First-principles data

## WMoSe3Te, sheet, +0.75% uniaxial strain in its plane, at right angles to a shortest lattice vector
DFT-PBEsol results
conduction-band effective mass: 0.50 m_0

## GeTiO<sub>3</sub> [No. 221]
LAK results
conduction-band effective mass: 0.31 m_0